DFT results

Q: What does PET-MAD-S 1.6 (machine-learned potential) give for trigonal Ba2MgS3 (P-3m1)?
A: The formation energy is -2.1 eV/atom.

Q: What does DFT (LDA) give for tetragonal cobalt distannide (I4/mcm)?
A: The formation energy is -0.2 eV/atom.

Q: What does TPSS give for rhombohedral Hf2SnS3Se3 (R3) (remark: doubtful: it includes the strain energy of another functional's geometry)?
A: The formation energy is -1.1 eV/atom.

Q: What does DFT-PBEsol give for monoclinic Sc5GaN6 (P2/m)?
A: The formation energy is -1.7 eV/atom.

Q: What does OFR2 give for tetragonal BaAuAlGe2 (I4mm)?
A: The formation energy is -0.5 eV/atom.

Q: What does DFT (r2SCAN) give for zinc blende SiGe?
A: The formation energy is 0.0 eV/atom.

Task: estimate the DFT-PBEsol result for monoclinic InGaB3Sb5 (Cm).
Answer: formation energy 0.3 eV/atom

Task: estimate the OFR2 result for tetragonal ScRhGaAl4 (P4/mmm).
Answer: formation energy -0.6 eV/atom

Task: estimate the r2SCAN+SOC result for Pb3Sn2SeTe4 (I4mm).
Answer: formation energy -0.4 eV/atom

Task: estimate the hybrid DFT (HSE06) result for rhombohedral Ga2Al2As3Sb (R3m) (remark: doubtful: it includes the strain energy of another functional's geometry).
Answer: formation energy -0.5 eV/atom

Task: estimate the DFT (r2SCAN) result for tetragonal Cr4C5 (I4/m).
Answer: formation energy 0.5 eV/atom

Q: What does hybrid DFT (HSE06) give for Fe2Zn2Ge (P-3m1)?
A: The formation energy is 0.1 eV/atom.

Task: estimate the PET-MAD-S 1.6 (machine-learned potential) result for tetragonal Na2Mg2PBi (P4mm).
Answer: formation energy -0.6 eV/atom

Q: What does TM give for orthorhombic TiTa2W3 (Amm2) (remark: doubtful: it includes the strain energy of another functional's geometry)?
A: The formation energy is 0.0 eV/atom.

Q: What does DFT-PBEsol give for tetragonal Hf2PdAu3 (P4mm)?
A: The formation energy is -0.7 eV/atom.

Task: estimate the r2SCAN+SOC result for tetragonal Pd2Ag2Al (I4/mmm).
Answer: formation energy -0.5 eV/atom

Q: What does DFT (r2SCAN) give for K2RuClBr5 (I4mm) (remark: doubtful: it relaxed to a cell whose proportions differ from the given one's by over 8%)?
A: The formation energy is -1.3 eV/atom.

Task: estimate the PET-OMat-S (machine-learned potential) result for trigonal Ga3AlN2P2 (P3m1).
Answer: formation energy -0.4 eV/atom

Q: What does PET-OMat-S (machine-learned potential) give for tetragonal NiCoGa2 (P4/mmm)?
A: The formation energy is -0.3 eV/atom.

Task: estimate the DFT-PBEsol result for monoclinic Na3GaP2O8 (C2/m).
Answer: formation energy -2.2 eV/atom

Task: estimate the r2SCAN+D3(BJ)-ATM result for Lu3ScTe3O4 (Amm2) (remark: doubtful: it includes the strain energy of another functional's geometry).
Answer: formation energy -2.8 eV/atom

Task: estimate the DFT-PBEsol result for rhombohedral Be2Cd3S3Te2 (R3m).
Answer: formation energy -0.5 eV/atom

Q: What does hybrid DFT (HSE06) give for hexagonal Zr3W3Ge2Si (P-62m)?
A: The formation energy is -0.5 eV/atom.

Task: estimate the OFR2 result for tetragonal Ti4Pt4PbSi3 (I-42m) (remark: doubtful: it includes the strain energy of another functional's geometry).
Answer: formation energy -0.9 eV/atom

Q: What does SG4 give for AlGeSb (R-3m)?
A: The formation energy is 0.1 eV/atom.

Task: estimate the OFR2 result for monoclinic Hf2S3Se (Pm) (remark: doubtful: it includes the strain energy of another functional's geometry).
Answer: formation energy -1.7 eV/atom

Task: estimate the r2SCAN+D3(BJ) result for rhombohedral KTlO (R-3m).
Answer: formation energy -0.9 eV/atom

Task: estimate the optB88-vdW result for triclinic Li2MgSiSe3S (P1).
Answer: formation energy -1.1 eV/atom

Task: estimate the AM05 result for tetragonal Cu2HgTiS4 (I-42m).
Answer: formation energy -0.6 eV/atom

Task: estimate the hybrid DFT (HSE06) result for trigonal CGe5Si2 (P3m1) (remark: doubtful: it includes the strain energy of another functional's geometry).
Answer: formation energy 0.4 eV/atom

Q: What does mBEEF give for tetragonal YCuGa5 (P4/mmm)?
A: The formation energy is -0.4 eV/atom.

Task: estimate the DFT (r2SCAN) result for monoclinic CsRbCdBe2O4 (Cm).
Answer: formation energy -1.9 eV/atom